First-principles data

r²SCAN run on trigonal Co2NiGa3 (space group P-3m1, #164) finished: spin-spiral energy gain over the lowest collinear state = 0.0 meV per magnetic atom, spin-spiral rotation angle per unit length = 0 ° per nm, angular deviation δθ from collinearity for the nearest twisted spin pair in the magnetic spiral = 0.00 deg, fraction of the spin-twist energy cost canceled by competing exchange interactions = 20 %
r2SCAN+U run on hexagonal MnFe3In3RhO12 (space group P6_3/mmc, #194) finished: spin-spiral energy gain over the lowest collinear state = 11.3 meV per magnetic atom, spin-spiral rotation angle per unit length = 362 ° per nm, real-space periodicity of the spiral magnetic order = 10 Å, angular deviation δθ from collinearity for the nearest twisted spin pair in the magnetic spiral = 65 deg
r²SCAN run on tetragonal YMnNiGe2 (space group P4/nmm, #129) finished: spin-spiral energy gain over the lowest collinear state = 0.0 meV per magnetic atom, spin-spiral rotation angle per unit length = 0 ° per nm, angular deviation δθ from collinearity for the nearest twisted spin pair in the magnetic spiral = 0.00 deg, fraction of the spin-twist energy cost canceled by competing exchange interactions = 40 %
r2SCAN+U run on monoclinic Na8ZnMn2O3F8 (space group Cm, #8) finished: spin-spiral energy gain over the lowest collinear state = 0.0 meV per magnetic atom, angular deviation δθ from collinearity for the nearest twisted spin pair in the magnetic spiral = 0.00 deg, spin-spiral rotation angle per unit length = 0 ° per nm
r2SCAN+U run on monoclinic Tm4FeSbO10 (space group Pm, #6) finished: spin-spiral energy gain over the lowest collinear state = 2.2 meV per magnetic atom, spin-spiral rotation angle per unit length = 221 ° per nm, real-space periodicity of the spiral magnetic order = 16 Å, angular deviation δθ from collinearity for the nearest twisted spin pair in the magnetic spiral = 77 deg
r2SCAN+U run on tetragonal Sr3MnAsF5 (space group P4/nmm, #129) finished: spin-spiral energy gain over the lowest collinear state = 0.0 meV per magnetic atom, angular deviation δθ from collinearity for the nearest twisted spin pair in the magnetic spiral = 0.00 deg, spin-spiral rotation angle per unit length = 0 ° per nm
r2SCAN+U run on rhombohedral MnVO2 (space group R-3m, #166) finished: spin-spiral energy gain over the lowest collinear state = 0.0 meV per magnetic atom, spin-spiral rotation angle per unit length = 0 ° per nm, angular deviation δθ from collinearity for the nearest twisted spin pair in the magnetic spiral = 0.00 deg
r2SCAN+U run on orthorhombic FeMoF6 (space group Imma, #74) finished: spin-spiral energy gain over the lowest collinear state = 2.2 meV per magnetic atom, spin-spiral rotation angle per unit length = 255 ° per nm, real-space periodicity of the spiral magnetic order = 14 Å, angular deviation δθ from collinearity for the nearest twisted spin pair in the magnetic spiral = 85 deg
r2SCAN+U run on rhombohedral molybdenum(III) fluoride (MoF3) (space group R-3c, #167) finished: spin-spiral energy gain over the lowest collinear state = 0.0 meV per magnetic atom, fraction of the spin-twist energy cost canceled by competing exchange interactions = 0.00 %, angular deviation δθ from collinearity for the nearest twisted spin pair in the magnetic spiral = 0.00 deg, spin-spiral rotation angle per unit length = 0 ° per nm
r2SCAN+U+rVV10 run on orthorhombic CuFeGaRhO5 (space group Cmc2_1, #36) finished: spin-spiral energy gain over the lowest collinear state = 0.0 meV per magnetic atom, angular deviation δθ from collinearity for the nearest twisted spin pair in the magnetic spiral = 0.00 deg, spin-spiral rotation angle per unit length = 0 ° per nm
r2SCAN+U run on rhombohedral Mg3VO4 (space group R-3m, #166) finished: spin-spiral energy gain over the lowest collinear state = 10.0 meV per magnetic atom, spin-spiral rotation angle per unit length = 403 ° per nm, real-space periodicity of the spiral magnetic order = 9 Å, angular deviation δθ from collinearity for the nearest twisted spin pair in the magnetic spiral = 60 deg
r²SCAN run on monoclinic Sc2Co3Si5 (space group C2/c, #15) finished: spin-spiral energy gain over the lowest collinear state = 0.0 meV per magnetic atom, angular deviation δθ from collinearity for the nearest twisted spin pair in the magnetic spiral = 0.00 deg, spin-spiral rotation angle per unit length = 0 ° per nm
r²SCAN run on tetragonal BaRuO4 (space group I4_1/amd, #141) finished: spin-spiral energy gain over the lowest collinear state = 1.6 meV per magnetic atom, spin-spiral rotation angle per unit length = 311 ° per nm, real-space periodicity of the spiral magnetic order = 12 Å, angular deviation δθ from collinearity for the nearest twisted spin pair in the magnetic spiral = 61 deg
r2SCAN+U run on trigonal V3Si2O5(OH)4 (space group P31m, #157) finished: spin-spiral energy gain over the lowest collinear state = 0.0 meV per magnetic atom, spin-spiral rotation angle per unit length = 0 ° per nm, angular deviation δθ from collinearity for the nearest twisted spin pair in the magnetic spiral = 0.00 deg
r²SCAN run on orthorhombic MnPdSi (space group Pnma, #62) finished: spin-spiral energy gain over the lowest collinear state = 0.0 meV per magnetic atom, spin-spiral rotation angle per unit length = 0 ° per nm, angular deviation δθ from collinearity for the nearest twisted spin pair in the magnetic spiral = 0.00 deg
r2SCAN+U run on orthorhombic Na2Fe2F7 (space group Imma, #74) finished: spin-spiral energy gain over the lowest collinear state = 0.0 meV per magnetic atom, fraction of the spin-twist energy cost canceled by competing exchange interactions = 50 %, angular deviation δθ from collinearity for the nearest twisted spin pair in the magnetic spiral = 0.00 deg, spin-spiral rotation angle per unit length = 0 ° per nm